[DD-r2SCANH with spin-orbit coupling] Sn4SF6 [R3, No. 146]: calculated band gap = 3.88 eV
[r2SCAN meta-GGA] Mg3Zn2O5 [I4/mmm]: shear modulus = 109 GPa, Young's modulus = 270 GPa
[r2SCAN meta-GGA] CaGdAlO4 [Cmcm, No. 63], H interstitial defect (H_i): binding energy of one added H atom = -2.46 eV, volume that one added H atom takes up = 4.2 Å³, change of the cell's net moment with one H atom added = 1 μB
[r2SCAN meta-GGA] Hf2NbSi2 [P4/mbm], (211) surface: work function = 4.03 eV
[the study of doping limits (r2SCAN, against HSE06's band edges)] Mg3Nb6O11 [P-3m1, No. 164]: n-type doping limit below the conduction-band bottom = -0.40 eV, p-type doping limit above the valence-band top = -0.41 eV
[r2SCAN meta-GGA] D023-ZrGa3: formation energy = -0.52 eV/atom
[r2SCAN meta-GGA] TaNb11Si11B [Imm2, No. 44]: calculated band gap = 0.00 eV
[r2SCAN meta-GGA] Ta2SiC [P63/mmc, No. 194]: formation energy = -0.57 eV/atom
[r2SCAN meta-GGA] ordered Mg0.2Cd0.8O (101) surface [C2/m, No. 12]: surface energy = 0.78 J/m2
[r2SCAN meta-GGA] Zr4Fe6RuAl [P-3m1, No. 164]: volume = 15.3 Å³/atom
[DFT (PBEsol)] Ba2Cu2Ga (110) surface [Immm, No. 71]: surface energy = 0.53 J/m2
[r2SCAN+rVV10] orthorhombic antiperovskite Ca3AsN: shear modulus = 50 GPa, Young's modulus = 121 GPa
[r2SCAN meta-GGA] AlPO4 [P6, No. 168]: density = 1.76 g/cm³, energy above competing phases = 17 meV/atom, cohesive energy = 5.90 eV/atom; vs expt.: AlPO4 (berlinite, P3121): density 2.56 g/cm³
[HSEsol] SrCa2F6 [P-3m1, No. 164]: calculated band gap = 9.17 eV
[r2SCAN meta-GGA] NbV3C2 [Imma], (110) surface: work function = 4.50 eV
[r2SCAN meta-GGA] TiAgAl [P2/m, No. 10]: shear modulus = 52 GPa, Young's modulus = 135 GPa
[r2SCAN meta-GGA] Tb6Zr6N11 [P-31m, No. 162]: formation energy = -1.87 eV/atom
[HSE06 hybrid DFT] Rb3CuSi4 [Pmmn, No. 59]: calculated least direct gap = 1.76 eV, calculated band gap with spin-orbit coupling = 1.62 eV
[a learned potential, on slabs that it relaxed and DFT didn't] ScAlW3O12 [P213, No. 198]: mean surface energy of the equilibrium shape, from slabs that a learned potential relaxed and DFT didn't = 0.72 J/m², share of the equilibrium shape on its main form of face, from slabs that a learned potential relaxed and DFT didn't = 62 %, flatness of the equilibrium shape, from slabs that a learned potential relaxed and DFT didn't = 1, elongation of the equilibrium shape, from slabs that a learned potential relaxed and DFT didn't = 1, sphericity of the equilibrium shape, from slabs that a learned potential relaxed and DFT didn't = 0.95
[r2SCAN meta-GGA] C5A3 (Ca5Al6O14): formation energy = -3.31 eV/atom
[the study of a defect (r2SCAN, against HSE06's band edges, with one trapped carrier's self-interaction removed)] Na3Ca12Bi4Se3Br9 [Pm-3n, No. 223], substitutional Li impurity at the Ca site (LiCa): defect's formation energy in mid-gap, under the growth that favours it = 0.42 eV
[r2SCAN meta-GGA] Hf2Zr4Pb2SnC4 [R3m]: shear modulus = 78 GPa, Young's modulus = 189 GPa
[r2SCAN meta-GGA] Sr2La3In2TaO12 [P21/c, No. 14]: net magnetic moment = 0.00 μB/atom
[r2SCAN meta-GGA] Pt5Cd3 [I4/mmm, No. 139], B interstitial defect (B_i): binding energy of one added B atom = 1.70 eV, volume that one added B atom takes up = 8.8 Å³, change of the cell's net moment with one B atom added = 0.00 μB